Computed values

Formula  Case  Theory  Remark  ΔI_IR gained per cell (equal-height single line) [km/mol]
Si(001)-2×1 surface without adsorbates  gain peak (mostly the P-H stretch of PH2 bonded to Si) in the infrared difference spectrum (after less before, reacting groups only, field normal to the surface, 20 cm-1 line width) of the step PH3(g) → PH2* + H* (at the two atoms of one dimer (bare Si and bare Ge)), simulation cell of 2.4 nm²  r²SCAN+rVV10  not checked against measurements; this method's intensities are noisy on Si and Ge, and weak ones by twofold or more; the product may have lower forms  3.1